{"formula": "rhombohedral Ca2Al7", "sg": "No. 166", "xc": "r2SCAN meta-GGA", "net spin moment [μ_B/atom]": 0.00}
{"formula": "rhombohedral CeMn2SnO6", "sg": "No. 146", "xc": "r2SCAN+U", "net spin moment [μ_B/atom]": 0.00}
{"formula": "tetragonal AgZn2AlSe4", "sg": "No. 121", "xc": "r2SCAN meta-GGA", "net spin moment [μ_B/atom]": 0.00}
{"formula": "CeMn2Si2", "sg": "I4/mmm", "xc": "r2SCAN meta-GGA", "remark": "the magnetic order is undecided", "net spin moment [μ_B/atom]": 0.21}
{"formula": "hexagonal Eu2IrGa3", "sg": "No. 194", "xc": "r2SCAN meta-GGA", "remark": "the magnetic order is undecided", "net spin moment [μ_B/atom]": 0.00}
{"formula": "ZnMnS2", "sg": "P3m1", "xc": "r2SCAN meta-GGA", "net spin moment [μ_B/atom]": 0.00}
{"formula": "chalcopyrite LiGaTe2", "sg": "No. 122", "xc": "r2SCAN+rVV10", "net spin moment [μ_B/atom]": 0.00}
{"formula": "tetragonal LaIr2Ge2", "sg": "No. 129", "xc": "r2SCAN meta-GGA", "net spin moment [μ_B/atom]": 0.00}
{"formula": "AgMgGaSe3", "sg": "Cm", "xc": "r2SCAN meta-GGA", "net spin moment [μ_B/atom]": 0.00}
{"formula": "rhombohedral NbVF6", "sg": "No. 148", "xc": "r2SCAN+rVV10", "net spin moment [μ_B/atom]": 0.50}
{"formula": "monoclinic Mg5CdO6", "sg": "No. 12", "xc": "r2SCAN meta-GGA", "net spin moment [μ_B/atom]": 0.00}
{"formula": "cubic Nb3In2C", "sg": "No. 213", "xc": "r2SCAN meta-GGA", "net spin moment [μ_B/atom]": 0.00}